Simulation summary

At the DFT (PBE) level, Al3Ga2V11 (P-4m2) shows a V/N of 13.9 Å³/atom.